{"formula": "orthorhombic LiAgSrCl4", "sg": "Imma", "xc": "r2SCAN+rVV10", "density of states effective mass for electrons [m_0]": 0.50, "conduction band effective density of states N_c at 300 K [per cm³]": 8.8e+18, "energy of the next conduction band above the lowest one [eV]": 1.21, "hole effective mass m_p* [m_0]": 4.1, "effective hole mass for density of states calculations [m_0]": 6.2, "effective valence band density of states (300 K) [per cm³]": 3.9e+20}